First-principles data

[RPBE] Cr3 Ga1 N1(100) surface (space group P-4m2) (remark: on the Cr2N side of (100), next to Cr): energy of H2's fragments side by side in RPBE = -0.34 eV
[r²SCAN+rVV10] Cd16 Mg8 Mo1 Se32 Zn7 (space group C2): bulk modulus = 55 GPa
[r²SCAN+rVV10] I6 Rb4 Sr1 (space group R-3c): volume = 46.1 Å³ per atom
[DFT (r2SCAN)] N5 Ti6 (space group C2/m) (remark: the magnetic order is undecided): magnetic moment = 0.03 μB per atom
[DFT (r2SCAN)] A15 W3Si(100) surface: work function = 4.54 eV
[DFT (r2SCAN)] HfNb5C4 (space group C2/m), (001) surface: work function = 3.24 eV
[DFT (r2SCAN)] rock-salt ZrC (space group Fm-3m): density = 6.56 g/cm³, energy above competing phases = -20 meV/atom, cohesive energy = 7.65 eV/atom, states at Fermi level = 0.13 per eV per atom; vs experimental value: density = 6.7 g/cm³ (ceramic, bulk density), cohesive energy = 1530 kJ/mol, or 7.929 eV per atom (B1)
[G₀W₀@r²SCAN] Mg8Cd3SnS12 (space group P1): calculated excess of the least direct gap over the band gap by G0W0, before the exciton = 0.35 eV
[DFT (r2SCAN)] Nb1 O36 Zn35 (space group Cm): calculated band gap = 0.00 eV
[DFT (r2SCAN)] O3-NaScO2 (space group R-3m): bulk modulus = 115 GPa
[DFT (r2SCAN)] P4 Ti7 (space group C2/m): elongation of the equilibrium shape = 1.04, flatness of the equilibrium shape = 1.06, share of the equilibrium shape on its main form of face = 11 %, mean surface energy of the equilibrium shape = 1.92 J/m², formation energy of a 5 nm particle = -1.002 eV per atom, sphericity of the equilibrium shape = 0.96
[DD-RSH-CAM with spin-orbit coupling] Cu2 In2 S5 Zn1 (space group Cm): calculated band gap = 1.66 eV
[r²SCAN+rVV10] Cs1 Se3 Y1 Zn1 (space group Cmcm): formation energy = -1.67 eV per atom
[PBEsol against the same mixture relaxed again] Zr4GaN2 (space group Cmcm), compare: mixture: energy in PBEsol above the mixture of its competing phases = 24 meV per atom
[DFT (r2SCAN)] C2 N2 (space group Pbca): volume = 17.6 Å³ per atom
[DFT (r2SCAN)] V2GaC MAX phase, copper interstitial: binding energy of one added Cu atom = -1.98 eV, volume that one added Cu atom takes up = 11.9 Å³, change of the cell's net moment with one Cu atom added = 0.00 μB